| crystal | symmetry | method | remark | energy of formation [eV per atom] |
|---|---|---|---|---|
| KZn2Ga2 | P4/nmm, #129 | GGA-PBEsol | doubtful: it includes the strain energy of another functional's geometry | -0.01 |
| ordered AlTe0.5Se0.5 | R3m, #160 | optB88-vdW | - | -0.64 |